At the PBEsol on HSE06 geometries level, Zn on Ga's site in wurtzite GaN (space group P63mc) (charge 0, spin 1/2, about Cs symmetry, nucleus: Ga with 4 N at 1.93 to 1.96 Å, 4.62 Å from the atom with the most spin, mean of 2 alike) (remark: the isotropic part lacks core polarization) shows an A_iso(⁶⁹Ga) of -12.2 MHz and a ⁶⁹Ga anisotropic hyperfine parameter b (A∥ = a + 2b) of 0.91 MHz.